First-principles data

We ran HSE06 ΔSCF on an In atom (bonded to 5 O at 2.04 to 2.46 Å; 2.9 Å from the defect's centre; 1.0 Å into the amorphous InGaZnO4 from the interface) at an O vacancy with added H (charge +3; 1.6 Å into the amorphous InGaZnO4 from the interface) in a stack of amorphous Al2O3 on amorphous InGaZnO4 (remark: atoms' shifts narrowly missed their lab check; one small model of the interface; includes a wider rearrangement of the stack; an unsure alignment; atoms move off their sites; the passivant doesn't stay bonded at the defect) and found that its In 3d BE shift vs. the same atom without the defect is 0.63 eV.